{"formula": "InCuCoSc", "sg": "F4̄3m", "xc": "DFT (r2SCAN)", "remark": "doubtful", "net magnetization [μB per atom]": 0.40}